Calculated properties

Ba2MgAg2 (P4/mbm) by r2SCAN meta-GGA => first-neighbor distance r(Ag–Ag) 2.88 Å, shortest Ba–Ag distance 3.36 Å, shortest Mg–Ag distance 3.40 Å
SrAg<sub>3</sub>Au (Cmcm, #63) by r2SCAN meta-GGA => shortest Ag–Au distance 2.70 Å, first-neighbor distance r(Ag–Ag) 2.77 Å, shortest Sr–Au distance 3.25 Å
Au<sub>5</sub>Bi (Cmmm, #65) by r2SCAN meta-GGA => first-neighbor distance r(Au–Au) 2.85 Å, shortest Au–Bi distance 3.04 Å
C<sub>16</sub>H<sub>12</sub>Br<sub>2</sub>CuN<sub>4</sub> (P-1, #2) by r2SCAN+rVV10 => shortest C–H distance 1.08 Å, shortest C–N distance 1.32 Å, first-neighbor distance r(C–C) 1.37 Å, shortest Cu–N distance 1.95 Å, shortest Cu–Br distance 2.39 Å
Fe<sub>2</sub>(NH<sub>3</sub>)<sub>10</sub>OCl<sub>4</sub>·8NH<sub>3</sub> (P-1, #2) by r2SCAN+U+rVV10 => shortest N–H distance 1.02 Å, shortest Fe–O distance 1.80 Å, shortest H–Cl distance 2.32 Å
NbV<sub>2</sub>As<sub>3</sub> (Pmc2<sub>1</sub>, #26) by r2SCAN meta-GGA => shortest V–As distance 2.42 Å, shortest Nb–As distance 2.63 Å
Y<sub>2</sub>Cu<sub>2</sub>Sb (P4/mbm, #127) by r2SCAN meta-GGA => first-neighbor distance r(Cu–Cu) 2.43 Å, shortest Cu–Sb distance 2.87 Å, shortest Y–Cu distance 2.95 Å
Na<sub>2</sub>CdMoF<sub>8</sub> (C2/m, #12) by r2SCAN+U => shortest Mo–F distance 1.94 Å, shortest Cd–F distance 2.06 Å, shortest Na–F distance 2.22 Å
Ag<sub>3</sub>SeF (P2<sub>1</sub>/c, #14) by r2SCAN meta-GGA => shortest Ag–F distance 2.36 Å, shortest Ag–Se distance 2.66 Å
La3NiAl3Sn2 (P-62m) by r2SCAN meta-GGA => first-neighbor distance r(Al–Al) 2.75 Å, shortest Ni–Al distance 2.76 Å, shortest La–Ni distance 2.89 Å, shortest Al–Sn distance 3.08 Å
Hf4PdAg (P4/mmm) by r2SCAN meta-GGA => shortest Hf–Pd distance 2.88 Å, shortest Hf–Ag distance 3.00 Å
C<sub>16</sub>H<sub>17</sub>N (P2<sub>1</sub>, #4) by r2SCAN+rVV10 => shortest C–H distance 1.08 Å, first-neighbor distance r(C–C) 1.39 Å, shortest C–N distance 1.45 Å
Ca3Pd4 (R-3) by r2SCAN meta-GGA => shortest Ca–Pd distance 2.86 Å, first-neighbor distance r(Pd–Pd) 2.88 Å
CsTbCdSe<sub>3</sub> (Cmcm, #63) by r2SCAN+rVV10 => shortest Cd–Se distance 2.59 Å, shortest Tb–Se distance 2.91 Å, shortest Cs–Se distance 3.60 Å
BiI<sub>2</sub>F (Immm, #71) by r2SCAN+rVV10 => shortest Bi–F distance 2.26 Å, shortest Bi–I distance 3.09 Å
LuSI (Pmmn, #59) by r2SCAN+rVV10 => shortest Lu–S distance 2.65 Å, shortest Lu–I distance 2.97 Å
Ca2AgAl (P4/mmm) by r2SCAN meta-GGA => shortest Ca–Ag distance 3.18 Å, shortest Ca–Al distance 3.25 Å
Sr<sub>2</sub>ScZrAs<sub>4</sub> (P2/m, #10) by r2SCAN+rVV10 => shortest Zr–As distance 2.75 Å, shortest Sc–As distance 2.77 Å, shortest Sr–As distance 3.08 Å
KSrNbSe<sub>4</sub> (P2<sub>1</sub>/m, #11) by r2SCAN+rVV10 => shortest Nb–Se distance 2.39 Å, shortest Sr–Se distance 3.15 Å, shortest K–Se distance 3.31 Å
InUCl<sub>6</sub> (R-3, #148) by r2SCAN+U => shortest U–Cl distance 2.54 Å, shortest In–Cl distance 3.15 Å
ScRh3Sn2 (P-3m1) by r2SCAN meta-GGA => shortest Rh–Sn distance 2.68 Å, shortest Sc–Rh distance 2.78 Å
BaPdTe (I41md) by r2SCAN+rVV10 => shortest Pd–Te distance 2.69 Å, shortest Ba–Pd distance 3.53 Å
K<sub>3</sub>CePa<sub>2</sub>Te<sub>6</sub> (C2/m, #12) by r2SCAN+rVV10 => shortest Pa–Te distance 3.15 Å, shortest Ce–Te distance 3.21 Å, shortest K–Te distance 3.45 Å
SrPuO<sub>4</sub> (C2/m, #12) by r2SCAN+U => shortest Pu–O distance 1.94 Å, shortest Sr–O distance 2.52 Å